compound; system; method; Si–B(leaving group) Wiberg bond index; central Si atomic charge (IAO) [e]; intrinsic atomic orbital (IAO) charge of the departing boron [e]; Si-F Wiberg bond order (forming bond)
the first transition state in the aqueous cleavage of the Si-B bond of SiF3-BH3⁻ (a cluster model of boron-doped silicon) by HF; "3 further explicit waters, etchant at 1 mol/L, associative path; at this point: Si-F forms and H transfer"; ωB97M-V/SMD//B3LYP-D4; 0.97; 1.73; -0.83; 0.27